DFT results

Ni3PdAg (C2/c)
functional: HSE06
density of states N(E) averaged over approximately E_F ± 0.4 eV: 0.269 states/eV per atom
electron spin polarization in an energy window around E_F: -16.01 %
largest atomic spin magnetic moment: 1.058 μ_B

CsCl-type YAg
functional: PBEsol
density of states N(E) averaged over approximately E_F ± 0.4 eV: 0.807 states/eV per atom

Zr4Ti4SiGe3 (I4mm)
functional: MS1
density of states N(E) averaged over approximately E_F ± 0.4 eV: 0.794 states/eV per atom

CaF2-type CoSi2
functional: WC
density of states N(E) averaged over approximately E_F ± 0.4 eV: 0.325 states/eV per atom

ReOs7 (P-6m2)
functional: r2SCAN
density of states N(E) averaged over approximately E_F ± 0.4 eV: 0.545 states/eV per atom
Hill-averaged shear modulus G_H: 276.7 GPa
Young's modulus (Voigt–Reuss–Hill average): 684.4 GPa
largest normal-mode wavenumber at the simulation cell's Brillouin-zone center: 216.3 1/cm
ΔE_mix vs. P63/mmc Re and P63/mmc Os: -46.59 meV atom⁻¹
isotropic Poisson ratio (VRH): 0.237

NbMo3 (Immm)
functional: LDA
density of states N(E) averaged over approximately E_F ± 0.4 eV: 0.562 states/eV per atom

ordered W0.5Mo0.5Ge2 (P4/mmm)
functional: HISS
density of states N(E) averaged over approximately E_F ± 0.4 eV: 0.102 states/eV per atom

Y5Zn (P4/mmm)
functional: r2SCAN
density of states N(E) averaged over approximately E_F ± 0.4 eV: 1.335 states/eV per atom

Sr3Ag2Sn2P4 (P-3m1), on the lattice of Sr3Ag2Zn2P4
functional: r2SCAN
density of states N(E) averaged over approximately E_F ± 0.4 eV: 0.154 states/eV per atom

CoNi3Si8 (Pm-3m), -1.5% uniaxial strain along [110]
functional: BEEF-vdW
density of states N(E) averaged over approximately E_F ± 0.4 eV: 0.193 states/eV per atom
energy relative to the unstrained structure: 1.949 meV atom⁻¹
σ_uniaxial (tensile > 0): -2.971 GPa

Pt4Al3Sn5 (P-43m)
functional: TPSS
remark: doubtful
density of states N(E) averaged over approximately E_F ± 0.4 eV: 0.253 states/eV per atom

HfTiSe4 (Pmn21), on the lattice of HfTiS4
functional: WC
density of states N(E) averaged over approximately E_F ± 0.4 eV: 0.342 states/eV per atom

CrNi4 (I4/m)
functional: rVV10
density of states N(E) averaged over approximately E_F ± 0.4 eV: 1.379 states/eV per atom

Ti2HfIn (Cmmm)
functional: HISS
density of states N(E) averaged over approximately E_F ± 0.4 eV: 0.686 states/eV per atom

Hf2TiPt9 (P-3m1), -1.5% biaxial strain in the (0001) plane
functional: LDA
density of states N(E) averaged over approximately E_F ± 0.4 eV: 0.474 states/eV per atom

Nb11Ru (Immm)
functional: r2SCAN
density of states N(E) averaged over approximately E_F ± 0.4 eV: 1.079 states/eV per atom

ZrTi2Pd3Zn6 (Imm2)
functional: PBEsol
density of states N(E) averaged over approximately E_F ± 0.4 eV: 0.466 states/eV per atom

WCo (Pmma)
functional: r²SCAN+rVV10
density of states N(E) averaged over approximately E_F ± 0.4 eV: 0.827 states/eV per atom

Co2NiAl (P4/mmm)
functional: r2SCAN
density of states N(E) averaged over approximately E_F ± 0.4 eV: 0.701 states/eV per atom
electron spin polarization in an energy window around E_F: -61.21 %
largest normal-mode wavenumber at the simulation cell's Brillouin-zone center: 370.7 1/cm
largest atomic spin magnetic moment: 1.679 μ_B

HfSnZrSe5Te (Cm)
functional: r²SCAN+rVV10
density of states N(E) averaged over approximately E_F ± 0.4 eV: 0.146 states/eV per atom

BaSr5Mg2Ag4 (I4/mmm)
functional: HISS
density of states N(E) averaged over approximately E_F ± 0.4 eV: 0.714 states/eV per atom

ordered TaGe0.25Si1.75 (Pmm2)
functional: r2SCAN
density of states N(E) averaged over approximately E_F ± 0.4 eV: 0.266 states/eV per atom

AgSbSe3 (Cmcm)
functional: r2SCAN
density of states N(E) averaged over approximately E_F ± 0.4 eV: 0.206 states/eV per atom

Sn3Pb3C4Ge2 (Cm)
functional: BEEF-vdW
density of states N(E) averaged over approximately E_F ± 0.4 eV: 0.186 states/eV per atom
mixing energy relative to Pb3C2Ge and Sn3C2Ge in the Imm2 structure: 4.349 meV atom⁻¹